First-principles data

1. Ga1 In5 N6 in P3m1, +2.4% uniaxial strain along [0001]: HSE theoretical smallest direct gap 0.744 eV
2. Ba1 O1 Se1 Sr1 in P4/mmm, at 6 GPa: GGA-PBEsol volume 24.2 Å³ per atom
3. Ga1 Pb1 in I-4m2: GGA-PBE volume 26.4 Å³ per atom
4. Cu7 Ge1 Si1 in P3m1, on the lattice of Co7GeSi: r2SCAN+rVV10 density of states within about 0.2 eV of the Fermi level 0.220 states/eV per atom
5. Ag5 Cu1 Sn2 in Pm, +2% biaxial strain in the (001) plane: GGA-PBE (remark: doubtful) mean in-plane stress, positive in tension 2.309 GPa
6. beta′-CuZn: rSCAN (remark: without LO-TO splitting) highest zone-center phonon frequency 205 cm⁻¹
7. O6 Pb2 Ti1 Zr1 in P4mm: GGA-PBE formation energy -2.42 eV per atom
8. Dy2 O2 Te1 in I4/mmm: MS2 net magnetic moment 1.96 μB per atom